| Crystal | Space group | Case | Theory | Remark | Result |
|---|---|---|---|---|---|
| zirconium silicate (ZrSiO4) | I41/amd | H interstitial adjacent to a vacancy on the O sublattice, charge -3, C1 symmetry, local vibrational mode: the highest of 3, mainly a stretch of Zr-H | r²SCAN | - | share of the mode's kinetic energy (on the defect's H) 0.99; angle of the motion from the c axis (for the defect's H) 82 degrees |
| fluorinated (0001)-oriented alpha-phase Al2O3, fluorine areal density 10.2×10¹⁴ cm⁻² | - | ligand transfer F* + SiCl(CH3)3 → Cl* + SiF(CH3)3, which hands Cl to a top Al atom (originally bonded to 2 O and 2 F), 1.37 nm² surface cell | transition-state theory on ωB97M-V//r2SCAN+rVV10 | r2SCAN+rVV10 missed its lab check on barriers; the products lie above the transition state; the starting site has a lower form | log10 of the rate of crossing the barrier in s⁻¹ (from the gas at 1 Torr, per free site, 150 °C) 4.2; log10 of the rate of crossing the barrier in s⁻¹ (from the gas at 1 Torr, per free site, 250 °C) 3.5; log10 of the rate of crossing the barrier in s⁻¹ (from the gas at 1 Torr, per free site, 350 °C) 3.0; log10 of the rate constant of crossing the barrier in s⁻¹ (from the adsorbed state, 150 °C) 6.6; log10 of the rate constant of crossing the barrier in s⁻¹ (from the adsorbed state, 250 °C) 7.6; log10 of the rate constant of crossing the barrier in s⁻¹ (from the adsorbed state, 350 °C) 8.4 |
| third transition state in the aqueous cleavage of the Si-P bond of SiF3-PH2 (a cluster model of phosphorus-doped silicon) by water | - | 3 further explicit waters, in pure water, associative path; at this point: 2 H transfers | ωB97M-V/SMD//B3LYP-D4 | - | Si-P Wiberg bond order (bond to the leaving group) 0.76; intrinsic atomic orbital charge on the central Si 1.81 e; intrinsic atomic orbital charge on the leaving P 0.04 e |
| Si dangling bond backed by three C near the nitrided SiO2/4H-SiC interface on the polar faces | - | 0.7 Å into the 4H-SiC from interface 1, the Si face, (0001), of 4H-SiC against nitrided SiO2, total charge 0, reaction: Si-H + HCl → Si-Cl + H2 | HISS | one path at one site in one model; not checked against measurements | energy of the initial state relative to the neutral passivated site alone and HCl in the gas 1.50 eV; energy of the transition state relative to the neutral passivated site alone and HCl in the gas 2.87 eV; reaction energy from separated reactants to separated products -0.34 eV |
| α-cristobalite SiO2(101) with 4.9 single silanols per nm² | - | reaction O-H* + O-Zr(NMe2)3* → (O)2Zr(NMe2)2* + HNMe2 (later ligand exchange; following O-H* + Zr(NMe2)4 → O-Zr(NMe2)3* + HNMe2; the grafted Zr is bonded to one O and one OH of the surface), 1.63 nm² cell | r2SCAN+rVV10 | the starting surface has a lower form | highest occupied level of the slab (after the step, with any gaseous product gone, relative to vacuum) -5.48 eV; lowest unoccupied level of the slab (after the step, with any gaseous product gone, relative to vacuum) -1.69 eV; change in the cell's outward dipole (after the step, with any gaseous product gone, from the surface before the step) 0.19 e Å |
| V_O with added F near the a-ZrO2/a-Al2O3 interface | - | 0.1 angstroms inside the Al2O3 (amorphous) from interface 1 | HSE06 | one site in one model; the glass itself may hold the carrier; the defect moves or rebonds away from this site; includes a wider rearrangement of the stack; this method missed its lab check | transition level above valence band of amorphous ZrO2 (+1/-1) 4.59 eV |
| monocation [Sc(C2H4NO2)(OH)(H2O)4]⁺ in water solution | - | pentagonal bipyramidal, singlet, ligand bound by 1 amine N and 1 carboxyl O; ligand, in any protonation state: glycinate | B3LYP-D4/C-PCM with no outer waters | - | highest harmonic wavenumber 3845 cm-1 |
| amorphous In-Ga oxide (In:Ga = 1:2) | - | O atom (bonded to 2 In and 1 Ga; 2.78 Å from the defect) at an O vacancy holding one H (charge -1; as H on metal; the missing O was bonded to 2 In and 1 Ga; nearest metals In at 1.6 Å, Ga at 1.8 Å, In at 2.5 Å, Ga at 3.1 Å and Ga at 3.3 Å) | r²SCAN | such values missed their lab check; a learned potential made the glass; metals trap two of the electrons, and in HSE06 such forms are almost never as stable as charge +1 | quadrupole coupling C_Q of ¹⁷O 4.48 MHz; field-gradient asymmetry η 0.84 |